Calculated properties

Q: What does OFR2 give for Mg2Al (C2/c)?
A: The density of states within about 0.2 eV of the Fermi energy is 0.439 states/eV per atom.

Q: What does PET-MAD-S 1.6 (machine-learned potential) give for Ta$_{5}$Zn$_{3}$ (I4/mcm)?
A: The average volume per atom is 16 Å³/atom.

Q: What does r²SCAN give for CuGaIrZn (I$\bar{4}$m2) (-1.2% biaxial strain in the (001) plane)?
A: The average volume per atom is 13 Å³/atom.

Task: estimate the GLLB-SC result for α-CF4 (C2/c) (at 2 GPa).
Answer: m$_{e}$* 0.75 m0

Task: estimate the TM result for BrFRb (I4/mmm).
Answer: harmonic average of the effective mass of holes over crystal directions 2.085 m0

Task: estimate the GGA-PBEsol result for Hg$_{3}$Pb$_{4}$S$_{6}$Se (R3m).
Answer: m$_{e}$* 0.11 m0

Q: What does PET-OMAD-S+D3(BJ) (machine-learned potential) give for BiN$_{2}$PSr$_{6}$ (Fm$\bar{3}$m)?
A: The bulk modulus B$_{0}$ is 51 GPa.

Task: estimate the r²SCAN result for Ba$_{2}$Cd$_{2}$Cu$_{2}$O$_{5}$ (C2/m).
Answer: m$_{e}$* 0.55 m0

Task: estimate the GGA-PBEsol result for Ag$_{2}$GaY$_{4}$Zn (R$\bar{3}$m).
Answer: bulk modulus B$_{0}$ 73 GPa

Task: estimate the GGA-PBEsol result for Ag$_{3}$Se$_{4}$Te (Cmmm) (+1% uniaxial strain along [001]) (remark: doubtful).
Answer: density of states within about 0.4 eV of the Fermi energy 0.432 states/eV per atom

Task: estimate the SevenNet-l3i5 (machine-learned potential) result for GaSiSnY (P4/mmm).
Answer: C44 5.45 GPa, Poisson's ratio (Hill) 0.419, longitudinal wave speed c$_{L}$ in a polycrystal 3.437 km/s, transverse acoustic velocity v$_{T}$ in polycrystalline form 1.284 km/s and Debye temperature Θ$_{D}$ from the average sound velocity 155.8 K

Task: estimate the r²SCAN result for V2PdCuS4 (P312).
Answer: volumetric mass density 5.221 g cm⁻³, nearest-neighbor distance averaged over all atoms 2.255 Å, a 5.464 Å, unit-cell parameter c 14.76 Å and Cu-site bond length averaged over the 2 nearest neighbours 2.204 Å

Task: estimate the LDA result for Cu$_{4}$PdSn (F$\bar{4}$3m).
Answer: density of states within about 0.2 eV of the Fermi energy 0.467 states/eV per atom

Q: What does HSE give for MnSTe (F-43m)?
A: The computed bandgap is 0.4 eV.

Q: What does GGA-PBEsol give for NTi$_{8}$ (P4$_{2}$/mnm)?
A: The density of states within about 0.4 eV of the Fermi energy is 1.498 states/eV per atom.

Q: What does GGA-PBEsol give for CoHf$_{5}$Os$_{4}$ (P4/mmm) (+1.5% biaxial strain in the (001) plane)?
A: The computed bandgap is 0.0 eV.

Task: estimate the HSE06+D3(BJ) result for C2H7ClN4O5 (P21/c).
Answer: average volume per atom 9 Å³/atom

Task: estimate the GGA-PBEsol result for ordered Cs$_{2}$Rb$_{2}$Zn$_{0.5}$Hg$_{0.5}$Bi$_{2}$ (C2/m) (at 1 GPa).
Answer: m$_{e}$* 0.23 m0

Q: What does SevenNet-0 (machine-learned potential) give for ordered Ge$_{0.5}$Sn$_{0.5}$Pb$_{3}$C$_{3}$ (R3m)?
A: The bulk modulus B$_{0}$ is 84 GPa.

Task: estimate the PET-OMat-S (machine-learned potential) result for AgAl$_{3}$CoPt (I4/mmm).
Answer: ΔH$_{f}$ -0.5 eV per atom

Task: estimate the PBEsol+DMFT result for LaTiAl2O6 (P4/mmm).
Answer: long-time d-shell moment in the paramagnet (maximum over sites) 0.985 μ_B and largest instantaneous d-electron local moment 1.273 μ_B

Task: estimate the rev-vdW-DF2 result for ordered SnSe$_{0.25}$S$_{0.75}$Te (Cm).
Answer: average volume per atom 28 Å³/atom

Task: estimate the r²SCAN result for C$_{2}$Cu$_{3}$Ni$_{3}$ (R32) (remark: doubtful: it includes the strain energy of another functional's geometry).
Answer: ΔH$_{f}$ 0.3 eV per atom

Q: What does Stillinger-Weber (force field) give for a 2D sheet of ordered W$_{0.5}$Mo$_{0.5}$S$_{1.5}$Se$_{0.5}$ (+2% uniaxial strain in its plane, at right angles to a shortest lattice vector) (remark: without LO-TO splitting)?
A: The maximum zone-center phonon frequency (no LO-TO splitting) is 489 cm⁻¹.

Q: What does r²SCAN give for Ga$_{5}$IrU (P4/mmm) (+0.5% uniaxial strain along [100])?
A: The lowest zone-center optical phonon frequency (negative if imaginary) is 99.70 cm⁻¹.

Q: What does SCAN give for Ge$_{2}$IrPd$_{2}$SiTi$_{3}$ (Amm2)?
A: The optical reflectivity at a wavelength of 589 nm is 48.53 %, the n at 589 nm is 3.469, the absorption index k at 589 nm is 2.643, the n at 193 nm is 1.730 and the absorption index k at 193 nm is 2.105.

Q: What does PET-OMat-S (machine-learned potential) give for CoSi$_{2}$TiZr (C2/m)?
A: The lowest zone-center optical phonon frequency (negative if imaginary) is 125.9 cm⁻¹.

Q: What does AM05 give for Hf$_{3}$N$_{8}$Si$_{3}$ (R3)?
A: The harmonic average of the effective mass of holes over crystal directions is 1.529 m0.

Task: estimate the r2SCAN-L result for ordered K$_{0.25}$Cs$_{0.75}$I (Cmmm).
Answer: m$_{e}$* 0.37 m0

Task: estimate the SevenNet-0 (machine-learned potential) result for Ba$_{4}$NiO$_{8}$Ta (Cmmm).
Answer: G$_{H}$ 29.75 GPa, modulus of elasticity (Hill average) 78.62 GPa, Poisson's ratio (Hill) 0.322, longitudinal wave speed c$_{L}$ in a polycrystal 4.131 km/s, transverse acoustic velocity v$_{T}$ in polycrystalline form 2.119 km/s and Debye temperature Θ$_{D}$ from the average sound velocity 278.0 K

Task: estimate the r²SCAN result for Ag$_{5}$Ta (P$\bar{6}$2m).
Answer: volumetric mass density 11.62 g cm⁻³, a 4.949 Å, unit-cell parameter c 4.851 Å and Ag-site bond length averaged over the 12 nearest neighbours 2.897 Å

Q: What does GGA-PBEsol give for Ni3S (C2/m) (at 15 GPa)?
A: The average volume per atom is 11 Å³/atom.